DFT results

According to r²SCAN+rVV10, Na4Ge2Se5 (No. 2) has an elastic constant (C24) of -0.9 GPa, an elastic constant (C25) of 2.2 GPa, an elastic constant (C26) of -0.2 GPa, an elastic constant (C34) of -0.2 GPa, an elastic constant (C35) of -3.2 GPa and an elastic constant (C36) of 3.4 GPa.
According to DFT-r2SCAN, Hf2Cr2C3 (C2/m) has an elastic constant (C11) of 397 GPa, an elastic constant (C12) of 125 GPa, an elastic constant (C13) of 120 GPa, an elastic constant (C22) of 374 GPa, an elastic constant (C23) of 42.1 GPa and an elastic constant (C33) of 384 GPa.
At the DFT-r2SCAN level, Zn4Cu5Ca2 (No. 69) shows an elastic constant (C11) of 117 GPa, an elastic constant (C12) of 50.9 GPa, an elastic constant (C13) of 82.4 GPa, an elastic constant (C22) of 99.7 GPa, an elastic constant (C23) of 53.5 GPa and an elastic constant (C33) of 135 GPa.
According to DFT-r2SCAN, 6H-perovskite Ru2HoBa3O9 has an elastic constant (C11) of 220 GPa, an elastic constant (C12) of 81.4 GPa, an elastic constant (C13) of 91.4 GPa, an elastic constant (C33) of 234 GPa and an elastic constant (C44) of 46.0 GPa.
At the DFT-r2SCAN level, GaInMgSc (No. 47) shows an elastic constant (C11) of 137 GPa, an elastic constant (C12) of 42.8 GPa, an elastic constant (C13) of 43.5 GPa, an elastic constant (C22) of 129 GPa, an elastic constant (C23) of 26.4 GPa and an elastic constant (C33) of 129 GPa.
At the DFT-r2SCAN level, huntite-type neodymium gallium borate shows an elastic constant (C11) of 351 GPa, an elastic constant (C12) of 216 GPa, an elastic constant (C13) of 112 GPa, an elastic constant (C33) of 233 GPa, an elastic constant (C44) of 56.5 GPa and an elastic constant (C14) of 18.5 GPa.
According to DFT-r2SCAN, PtLa3 (No. 62) has an elastic constant (C44) of 6.7 GPa, an elastic constant (C55) of 19.4 GPa and an elastic constant (C66) of 18.7 GPa.
At the r²SCAN+rVV10 level, C10H12CuN8S2 (No. 14) shows an elastic constant (C46) of -1.2 GPa.
At the DFT-r2SCAN level, Sn4Cu2Ba3 (No. 12) shows an elastic constant (C46) of 0.5 GPa.
At the r²SCAN+rVV10 level, Bi3In2Mg2 (No. 2) shows an elastic constant (C44) of 16.3 GPa, an elastic constant (C55) of 18.9 GPa, an elastic constant (C66) of 14.2 GPa, an elastic constant (C14) of -2.9 GPa, an elastic constant (C15) of -1.4 GPa and an elastic constant (C16) of 4.5 GPa.
According to DFT-r2SCAN, Ga2InBaGe (No. 44) has an elastic constant (C11) of 66.4 GPa, an elastic constant (C12) of 49.6 GPa, an elastic constant (C13) of 38.0 GPa, an elastic constant (C22) of 70.8 GPa, an elastic constant (C23) of 26.4 GPa and an elastic constant (C33) of 82.5 GPa.
According to DFT-r2SCAN, Pr5As2O10Cl (No. 12) has an elastic constant (C44) of 17.0 GPa, an elastic constant (C55) of 41.9 GPa, an elastic constant (C66) of 50.1 GPa, an elastic constant (C15) of 11.6 GPa, an elastic constant (C25) of 2.3 GPa and an elastic constant (C35) of 13.8 GPa.
At the r²SCAN+rVV10 level, C20H28N4NiO14 (P-1) shows an elastic constant (C24) of 2.3 GPa, an elastic constant (C25) of -7.7 GPa, an elastic constant (C26) of 24.6 GPa, an elastic constant (C34) of 2.0 GPa, an elastic constant (C35) of -8.4 GPa and an elastic constant (C36) of -1.2 GPa.
According to DFT-r2SCAN, WIr8 (I4/mmm) has an elastic constant (C11) of 697 GPa, an elastic constant (C12) of 153 GPa, an elastic constant (C13) of 258 GPa, an elastic constant (C33) of 613 GPa, an elastic constant (C44) of 277 GPa and an elastic constant (C66) of 183 GPa.
At the DFT-r2SCAN level, Y6As2TeS3 (No. 12) shows an elastic constant (C11) of 192 GPa, an elastic constant (C12) of 29.5 GPa, an elastic constant (C13) of 33.8 GPa, an elastic constant (C22) of 150 GPa, an elastic constant (C23) of 72.3 GPa and an elastic constant (C33) of 146 GPa.
According to r²SCAN+rVV10, La3Te4Br (No. 62) has an elastic constant (C44) of 28.1 GPa, an elastic constant (C55) of 29.1 GPa and an elastic constant (C66) of 34.1 GPa.
At the r²SCAN+U level, double perovskite bismuth nickel manganese oxide (No. 14) shows an elastic constant (C46) of -0.6 GPa.
According to DFT-r2SCAN, Ba6PtO5 (C2/m) has an elastic constant (C11) of 103 GPa, an elastic constant (C12) of 46.5 GPa, an elastic constant (C13) of 46.4 GPa, an elastic constant (C22) of 100 GPa, an elastic constant (C23) of 43.9 GPa and an elastic constant (C33) of 103 GPa.
At the DFT-r2SCAN level, Fe2Al13 (P-1) shows an elastic constant (C11) of 185 GPa, an elastic constant (C12) of 56.2 GPa, an elastic constant (C13) of 65.6 GPa, an elastic constant (C22) of 170 GPa, an elastic constant (C23) of 73.0 GPa and an elastic constant (C33) of 156 GPa.
According to DFT-r2SCAN, MoPdPt6 (P4/mmm) has an elastic constant (C11) of 356 GPa, an elastic constant (C12) of 219 GPa, an elastic constant (C13) of 220 GPa, an elastic constant (C33) of 355 GPa, an elastic constant (C44) of 112 GPa and an elastic constant (C66) of 121 GPa.
According to DFT-r2SCAN, MgAu4Zn2Sn (R-3m) has an elastic constant (C11) of 139 GPa, an elastic constant (C12) of 85.5 GPa, an elastic constant (C13) of 59.6 GPa, an elastic constant (C33) of 83.1 GPa, an elastic constant (C44) of 4.9 GPa and an elastic constant (C14) of -5.4 GPa.
According to DFT-r2SCAN, RuGdC2 (No. 63) has an elastic constant (C44) of 48.8 GPa, an elastic constant (C55) of 145 GPa and an elastic constant (C66) of 74.1 GPa.
At the DFT-r2SCAN level, NiFeZr2Sb2 (No. 160) shows an elastic constant (C11) of 243 GPa, an elastic constant (C12) of 83.2 GPa, an elastic constant (C13) of 91.4 GPa, an elastic constant (C33) of 235 GPa, an elastic constant (C44) of 90.0 GPa and an elastic constant (C14) of 15.0 GPa.
According to DFT-r2SCAN, SnBeAsP (No. 9) has an elastic constant (C44) of 61.9 GPa, an elastic constant (C55) of 62.1 GPa, an elastic constant (C66) of 36.4 GPa, an elastic constant (C15) of -0.8 GPa, an elastic constant (C25) of 0.8 GPa and an elastic constant (C35) of -0.3 GPa.